First-principles data

| Formula | Space group | Case | Theory | Remark | Result |
|---|---|---|---|---|---|
| RuSi | Pm-3m | Hf migration by the vacancy mechanism, on Si's site, paired with a vacancy of Si | optB86b-vdW on r2SCAN geometries | the same calculation in r2SCAN missed its lab check | Q at fixed vacancy concentration 3.49 eV |
| Al(C$_2$H$_5$)$_3$ adsorbed on an Al/Ni-terminated NiAl(110) slab already carrying 2.4 dmap per nm² | - | 1.64 nm² cell, dmap: 1-dimethylamino-2-propoxide | RPBE//rev-vdW-DF2 | the same calculation in rev-vdW-DF2 missed its lab check on clean surfaces; it may split as it lands; the layer has a lower arrangement that the search missed | adsorption energy E$_{ads}$ (negative = bound) 0.37 eV |